1. La3TiO4Cl5 in Pnma: PBEsol theoretical direct gap E_g,dir 3.490 eV
2. Cd₂Zn₂Se₃Te in #5, under biaxial strain of +1% in the (001) plane, other dimensions fixed: B1WC theoretical direct gap E_g,dir 1.490 eV